Q: What does r²SCAN give for double perovskite Sr2MgWO6 [I4/m]?
A: The volume is 12 Å³/atom.

Q: What does r²SCAN+U give for LaCu31O48 [R3]?
A: The volume is 10 Å³/atom.

Task: estimate the r²SCAN result for AlB12C6N10 [Amm2].
Answer: volume 10 Å³/atom

Task: estimate the r²SCAN+rVV10 result for Rb4Cd2WO2F10 [Pm].
Answer: volume 17 Å³/atom